Na2TiO3 (space group Pca21) was studied in r2SCAN, where its formation energy per atom equals -2.57 eV atom⁻¹. In experiments on Na2TiO3 (phase not stated), the formation enthalpy is -1591.2 kJ/mol (298 K). Within r²SCAN+U, CuF (space group P3121) is found to have a formation energy per atom of -1.15 eV atom⁻¹. Within r²SCAN+U, nickel iron oxide (NiFe2O4) (space group C2/m, no. 12) is found to have a formation energy per atom of -1.55 eV atom⁻¹. Experiment gives NiFe2O4 (Fd-3m) a formation enthalpy of -1084 kJ/mol (298 K). Within r2SCAN, potassium oxide (K2O) (space group P42/mnm, no. 136) is found to have a formation energy per atom of -1.09 eV atom⁻¹. In experiments on K2O (Fm-3m), the formation enthalpy is -361.5 kJ/mol (298 K). Within r2SCAN, CdSiN2 (space group I-42d, no. 122) is found to have a formation energy per atom of -0.72 eV atom⁻¹. Within r2SCAN, silver scandium ruthenium oxide (Ag2ScRuO5) (space group P-1, no. 2) is found to have a formation energy per atom of -1.50 eV atom⁻¹. ThTe2 (space group P4/nmm) was studied in r²SCAN+rVV10, where its formation energy per atom equals -1.31 eV atom⁻¹. Within r2SCAN, calcium hafnium oxide (CaHfO) (space group Cm, no. 8) is found to have a formation energy per atom of -2.09 eV atom⁻¹. ZnCo4Fe6GeO16 (space group Cm) was studied in r²SCAN+U, where its formation energy per atom equals -1.60 eV atom⁻¹. Within r²SCAN+rVV10, bismuth arsenide (BiAs) (space group R-3m, no. 166) is found to have a formation energy per atom of 0.03 eV atom⁻¹. manganese oxide (Mn4O7) (space group P-1, no. 2) was studied in r²SCAN+U, where its formation energy per atom equals -1.90 eV atom⁻¹. Within r²SCAN+U+rVV10, Co2ClF3 (space group C2/m) is found to have a formation energy per atom of -1.97 eV atom⁻¹. Within r²SCAN+rVV10, copper tantalum tungsten oxide (CuTaWO7) (space group P1, no. 1) is found to have a formation energy per atom of -2.02 eV atom⁻¹. Within r2SCAN, calcium niobium oxide (Ca3NbO5) (space group P21/c, no. 14) is found to have a formation energy per atom of -3.09 eV atom⁻¹. Within r²SCAN+rVV10, BiGaZrO5 (space group C2) is found to have a formation energy per atom of -2.51 eV atom⁻¹. Within r2SCAN, magnesium zinc cobalt nitride (Mg7ZnCo8N8) (space group P-4m2, no. 115) is found to have a formation energy per atom of -0.25 eV atom⁻¹. Within r2SCAN, CoAl2 intermetallic (space group P4/mmm, no. 123) is found to have a formation energy per atom of -0.36 eV atom⁻¹. Within r²SCAN+U, manganese rhenium fluoride (MnReF6) (space group R-3, no. 148) is found to have a formation energy per atom of -2.59 eV atom⁻¹. Within r2SCAN, MgFeAg2 intermetallic (space group P4/nmm, no. 129) is found to have a formation energy per atom of -0.03 eV atom⁻¹. Within r2SCAN, PtAu2O5 (space group Cmmm) is found to have a formation energy per atom of -0.24 eV atom⁻¹. CrTiNb8O7 (space group P4/mmm) was studied in PBEsol, where its formation energy per atom equals -1.72 eV atom⁻¹. NaTbO2 (space group R-3m) was studied in r2SCAN, where its formation energy per atom equals -3.03 eV atom⁻¹. hafnium titanium oxide (HfTi3O5) (space group Cm, no. 8) was studied in r²SCAN+U, where its formation energy per atom equals -2.95 eV atom⁻¹. scandium tin oxide (Sc2SnO4) (space group Immm, no. 71) was studied in r²SCAN+rVV10, where its formation energy per atom equals -3.03 eV atom⁻¹. Within r²SCAN+rVV10, AuCuGeSe3 (space group I222, no. 23) is found to have a formation energy per atom of -0.17 eV atom⁻¹. Within r2SCAN, niobium manganese carbide (Nb3MnC) (space group P4/nmm, no. 129) is found to have a formation energy per atom of -0.23 eV atom⁻¹. Sc2TiSnO6 (space group P63/mcm) was studied in r²SCAN+rVV10, where its formation energy per atom equals -3.02 eV atom⁻¹. Within r²SCAN+U, nickel tungsten oxide (Ni2WO6) (space group P-3, no. 147) is found to have a formation energy per atom of -1.50 eV atom⁻¹. iron platinum aluminum silicide (Fe3PtAl3Si) (space group R3, no. 146) was studied in r2SCAN, where its formation energy per atom equals -0.39 eV atom⁻¹. Within r2SCAN, Rb2NiSe3 (space group P-1) is found to have a formation energy per atom of -0.89 eV atom⁻¹. Ba4KB3N6 (space group Im-3m, no. 229) was studied in r2SCAN, where its formation energy per atom equals -1.15 eV atom⁻¹. In8FeMn3Cu4O20 (space group Pmm2, no. 25) was studied in r²SCAN+U, where its formation energy per atom equals -1.70 eV atom⁻¹.